Within r2SCAN+rVV10, tetragonal Sc3Si2 in P4/mbm is found to have a ρ_calc of 3.29 g/cm³, a ΔE vs. competing phases of 54 meV per atom, a cohesive energy of the solid of 5.24 eV atom⁻¹ and a Fermi-level density of states of 0.76 per eV per atom.
Within DFT-r2SCAN, V36Rh17PdC18 in P-6m2 is found to have a ρ_calc of 7.92 g/cm³, a ΔE vs. competing phases of 16 meV per atom, a cohesive energy of the solid of 6.12 eV atom⁻¹ and a Fermi-level density of states of 0.78 per eV per atom.